First-principles data

## Si dangling bond back-bonded to three O atoms near the interface of SiO2 on Si0.5Ge0.5(001) strained to Si, 3.6 Å into the amorphous SiO2 from interface 2, total charge 0, reaction: Si-F + H2O → Si-OH + HF
r2SCAN+rVV10 results
remark: one path at one site in one model; the products have a lower arrangement; not checked against measurements
energy of the final state relative to the neutral passivated site alone and H2O in the gas: 0.17 eV

## gallium dangling bond back-bonded to three nitrogen atoms near the interface of Al2O3 with the (0001) surface of Al0.25Ga0.75N, 0.9 Å into the Al0.25Ga0.75N from interface 1, the Ga face, (0001), of Al0.25Ga0.75N against Al2O3, total charge 0, reaction: among the atoms of Ga-F + H2O, a step that breaks Ga-F, O-Al, Al-F and O-H and forms O-H, Al-O and Al-F
r2SCAN+rVV10 results
remark: one path at one site in one model; not checked against measurements
energy of the final state relative to the neutral passivated site alone and H2O in the gas: -0.04 eV